r²SCAN run on cubic BaCeO3 finished: electron effective mass mn* (density of states) = 47 m0, effective density of states at the conduction band edge at room temperature = 8.1e+21 per cm³, energy separation between the two lowest conduction bands = 0.15 eV, valence-band hole effective mass = 1.0 m0, hole DOS effective mass = 4.5 m0, effective density of states in the valence band at room temperature = 2.4e+20 per cm³
r²SCAN run on SrVO2(SeO3)F [Pbca, No. 61] finished: electron effective mass mn* (density of states) = 33 m0, effective density of states at the conduction band edge at room temperature = 4.7e+21 per cm³, energy separation between the two lowest conduction bands = 0.00 eV, valence-band hole effective mass = 3.6 m0, hole DOS effective mass = 3.2 m0, effective density of states in the valence band at room temperature = 1.4e+20 per cm³
r2SCAN+rVV10 run on TlCdBr2Cl [P4/mmm] finished: electron effective mass mn* (density of states) = 0.23 m0, effective density of states at the conduction band edge at room temperature = 2.8e+18 per cm³, energy separation between the two lowest conduction bands = 3.91 eV, valence-band hole effective mass = 0.72 m0, hole DOS effective mass = 2.0 m0, effective density of states in the valence band at room temperature = 6.9e+19 per cm³
r²SCAN run on NaGdF4 [I41/amd] finished: electron effective mass mn* (density of states) = 36 m0, effective density of states at the conduction band edge at room temperature = 5.4e+21 per cm³, energy of the next same-spin conduction band above the lowest conduction band = 0.00 eV, opposite-spin CB edge relative to the overall CB minimum = 1.17 eV, valence-band hole effective mass = 3.9 m0, hole DOS effective mass = 2.2 m0
r²SCAN run on AgCdGaF6 [P-31c, No. 163] finished: electron effective mass mn* (density of states) = 0.49 m0, effective density of states at the conduction band edge at room temperature = 8.7e+18 per cm³, energy separation between the two lowest conduction bands = 1.49 eV, valence-band hole effective mass = 6.3 m0, hole DOS effective mass = 21 m0, effective density of states in the valence band at room temperature = 2.4e+21 per cm³
r2SCAN+rVV10 run on C21H14ClFO2 [P-1] finished: electron effective mass mn* (density of states) = 7.6 m0, effective density of states at the conduction band edge at room temperature = 5.3e+20 per cm³, energy separation between the two lowest conduction bands = 0.04 eV, valence-band hole effective mass = 5.6 m0, hole DOS effective mass = 5.1 m0, effective density of states in the valence band at room temperature = 2.9e+20 per cm³
r2SCAN+U run on FeCr2Ti3(PO4)6 [P1, No. 1] finished: electron effective mass mn* (density of states) = 13 m0, effective density of states at the conduction band edge at room temperature = 1.2e+21 per cm³, energy of the next same-spin conduction band above the lowest conduction band = 0.05 eV, opposite-spin CB edge relative to the overall CB minimum = 0.01 eV, hole DOS effective mass = 17 m0, effective density of states in the valence band at room temperature = 1.8e+21 per cm³
r2SCAN+rVV10 run on Na2HfTe3 [C2/m, No. 12] finished: electron effective mass mn* (density of states) = 1.5 m0, effective density of states at the conduction band edge at room temperature = 4.4e+19 per cm³, energy separation between the two lowest conduction bands = 0.08 eV, valence-band hole effective mass = 0.47 m0, hole DOS effective mass = 0.68 m0, effective density of states in the valence band at room temperature = 1.4e+19 per cm³
r²SCAN run on Cu3PSe4 [I-42m, No. 121] finished: electron effective mass mn* (density of states) = 0.64 m0, effective density of states at the conduction band edge at room temperature = 1.3e+19 per cm³, energy separation between the two lowest conduction bands = 0.90 eV, valence-band hole effective mass = 0.55 m0, hole DOS effective mass = 1.5 m0, effective density of states in the valence band at room temperature = 4.7e+19 per cm³
r2SCAN+rVV10 run on C10H12CuN4O6 [P-1, No. 2] finished: electron effective mass mn* (density of states) = 21 m0, effective density of states at the conduction band edge at room temperature = 2.5e+21 per cm³, energy of the next same-spin conduction band above the lowest conduction band = 2.05 eV, hole DOS effective mass = 19 m0, effective density of states in the valence band at room temperature = 2.1e+21 per cm³, spacing between the uppermost valence band and the next one of like spin = 0.09 eV
r²SCAN run on Sr2Zn2O2SeS [P3m1] finished: electron effective mass mn* (density of states) = 0.28 m0, effective density of states at the conduction band edge at room temperature = 3.8e+18 per cm³, energy separation between the two lowest conduction bands = 0.59 eV, valence-band hole effective mass = 0.98 m0, hole DOS effective mass = 2.4 m0, effective density of states in the valence band at room temperature = 9.5e+19 per cm³
r²SCAN run on BaAgF5 [C2/c, No. 15] finished: electron effective mass mn* (density of states) = 13 m0, effective density of states at the conduction band edge at room temperature = 1.2e+21 per cm³, energy separation between the two lowest conduction bands = 0.00 eV, valence-band hole effective mass = 1.7 m0, hole DOS effective mass = 12 m0, effective density of states in the valence band at room temperature = 1.1e+21 per cm³
r2SCAN+U run on InVF3 [Pm-3m, No. 221] finished: electron effective mass mn* (density of states) = 1.0 m0, effective density of states at the conduction band edge at room temperature = 2.5e+19 per cm³, energy of the next same-spin conduction band above the lowest conduction band = 1.21 eV, valence-band hole effective mass = 30 m0, hole DOS effective mass = 49 m0, effective density of states in the valence band at room temperature = 8.7e+21 per cm³
r2SCAN+U run on Na2PbNiF8 [Cmmm, No. 65] finished: electron effective mass mn* (density of states) = 1.2 m0, effective density of states at the conduction band edge at room temperature = 3.2e+19 per cm³, energy of the next same-spin conduction band above the lowest conduction band = 0.54 eV, hole DOS effective mass = 25 m0, effective density of states in the valence band at room temperature = 3.1e+21 per cm³, spacing between the uppermost valence band and the next one of like spin = 0.12 eV
r²SCAN run on SrWON2 [Pmc21, No. 26] finished: electron effective mass mn* (density of states) = 0.73 m0, effective density of states at the conduction band edge at room temperature = 1.6e+19 per cm³, energy separation between the two lowest conduction bands = 0.61 eV, valence-band hole effective mass = 1.3 m0, hole DOS effective mass = 3.5 m0, effective density of states in the valence band at room temperature = 1.6e+20 per cm³
r2SCAN+rVV10 run on CuSe2Br6 [P-1, No. 2] finished: electron effective mass mn* (density of states) = 3.5 m0, effective density of states at the conduction band edge at room temperature = 1.6e+20 per cm³, energy of the next same-spin conduction band above the lowest conduction band = 0.92 eV, valence-band hole effective mass = 2.5 m0, hole DOS effective mass = 4.7 m0, effective density of states in the valence band at room temperature = 2.6e+20 per cm³